Computed values

Ti$_4$CuGa (space group I422) | PET-OMat-S (machine-learned potential) | G$_{Hill}$ 27.63 GPa | VRH Young's modulus 76.32 GPa | single-crystal elastic constant C11 141.7 GPa | single-crystal elastic constant C12 72.31 GPa | single-crystal elastic constant C13 100.2 GPa | single-crystal elastic constant C33 143.0 GPa